DFT results

Task: estimate the PBEsol on HSE06 bands+SOC result for CN (Pnnm, no. 58) (biaxially strained by +0.8% in the (010) plane).
Answer: directionally averaged electron mobility at room temperature 59.92 cm2/V·s, directionally averaged electron mobility in the plane of the applied strain at room temperature 39.65 cm2/V·s, μ<sub>e</sub> at room temperature (⊥ strained plane) 100.5 cm2/V·s, μ<sub>p</sub> at room temperature (isotropic average) 812.4 cm2/V·s, mean in-plane hole mobility at room temperature (plane of strain) 536.3 cm2/V·s and 300 K hole mobility in the direction normal to the strained plane 1365 cm2/V·s

Q: What does HSE give for fergusonite LuTaO<sub>4</sub> (C2/c, no. 15) (-1.5% uniaxial strain parallel to [001])?
A: The calculated minimum direct band gap is 5.886 eV.

Q: What does r²SCAN give for MgTaAu<sub>2</sub> (Pmmm, no. 47)?
A: The electronic DOS in a window of about ±0.2 eV centered on the Fermi energy is 0.551 states/eV per atom, the Fermi velocity averaged over the Fermi surface is 6.781 10⁵ m/s, the Hill-averaged shear modulus G<sub>H</sub> is 50.66 GPa, the Hill-averaged Young's modulus is 135.2 GPa, the Poisson's ratio (Voigt–Reuss–Hill average) is 0.334 and the v<sub>L</sub> (polycrystal) is 3.763 km s⁻¹.

Q: What does MACE-MPA-0 (machine-learned potential) give for Ti<sub>2</sub>NP (R3m, no. 160)?
A: The K<sub>0</sub> is 213 GPa.

Task: estimate the PET-OMAD-S (machine-learned potential) result for CdGa<sub>4</sub>Sb<sub>4</sub>Se (R3m, no. 160).
Answer: min. optical phonon freq. at Γ (imag. as negative) 27.70 cm-1

Task: estimate the mBEEF result for Ga<sub>3</sub>SnCN<sub>3</sub> (Pm, no. 6).
Answer: ΔH<sub>f</sub> -0.16 eV atom⁻¹

Q: What does GGA-PBEsol give for HfTi<sub>2</sub>Re (Immm, no. 71)?
A: The K<sub>0</sub> is 150 GPa.

Task: estimate the r²SCAN result for YIn<sub>4</sub>As<sub>5</sub> (I-4m2, no. 119) (remark: without LO-TO splitting).
Answer: highest Γ-point phonon frequency 241 cm-1

Task: estimate the WC result for ZrMn<sub>2</sub> (I4/mmm, no. 139).
Answer: V/N 14.0 A^3/atom

Task: estimate the HSE result for In2BN2As (P3m1).
Answer: calculated bandgap energy 0.00 eV

Task: estimate the optB86b-vdW result for TaTiSn2C4 (P3m1) (remark: doubtful: it includes the strain energy of another functional's geometry).
Answer: ΔH<sub>f</sub> 0.39 eV atom⁻¹

Q: What does LDA give for BaZrWO<sub>6</sub> (P312, no. 149)?
A: The calculated minimum direct band gap is 3.358 eV.